Computed values

Formula & Symmetry & Case & Theory & Remark & Surface energy σ [J m⁻²] \\
\hline
MnCo$_3$B$_4$(10$\bar{1}$) surface & Pm, monoclinic & spin-unpolarized & DFT-r2SCAN & - & 3.34 \\
hcp hafnium(20$\bar{2}$1) surface & - & - & DFT-r2SCAN & - & 2.07 \\
Ag$_8$CoSn$_3$Te$_4$S$_8$(111) surface & Fmm2, orthorhombic & - & r2SCAN+rVV10 & - & 0.51 \\
Cd$_3$IrO$_6$(12$\bar{3}$2) surface & R$\bar{3}$, rhombohedral & - & DFT-r2SCAN & may be polar & 0.98 \\
hexagonal chromium disilicide(11$\bar{2}$0) surface & - & spin-unpolarized & DFT (LDA) & - & 2.46 \\
CaAg$_2$Te$_2$(10$\bar{1}$1) surface & P$\bar{3}$m1, trigonal & - & r2SCAN+rVV10 & - & 0.36 \\
LaGe (lanthanum monogermanide) & Pnma, orthorhombic & (211) facet & DFT-r2SCAN & perhaps lowered by a distortion & 0.84 \\
hexagonal FeInO$_3$(0001) surface & P6$_3$/mmc, hexagonal & - & r2SCAN+U & may be polar & 1.52 \\
Mg$_3$Al$_4$Rh(HPO$_4$)$_4$(PO$_4$)$_4$·8H$_2$O(111) surface & P1, triclinic & - & DFT-r2SCAN & may be polar & 0.82 \\
Ba$_3$O(010) surface & Cmme, orthorhombic & - & DFT-r2SCAN & - & 0.26 \\
TlAu$_{31}$S$_{16}$(01$\bar{1}$5) surface & R$\bar{3}$m, rhombohedral & - & DFT-r2SCAN & perhaps lowered by a distortion & 0.43 \\
Mg4ZnO5 & I4/m & (130) surface & r2SCAN+rVV10 & - & 1.22 \\